DFT results

1. Ti4AlSi3 (Pm), -1.6% biaxial strain in the (010) plane: DFT-PBEsol theoretical VBM–CBM gap 0.00 eV